## I-42d ZnSiAs2(110) on I-42d ZnGeAs2(110)
r2SCAN+rVV10 with HSE06 band edges results
remark: not checked against measurements
valence band offset (ZnSiAs2 relative to ZnGeAs2): -0.26 eV
conduction band offset (ZnSiAs2 relative to ZnGeAs2): 0.41 eV